DFT results

With MACE-MPA-0+D3(BJ) (machine-learned potential), we obtain for ordered HfS0.5Se1.5 in P-3m1 (P-3m1 configuration, 25% heteroatomic pairs) a V/N of 23.3 Å3/atom.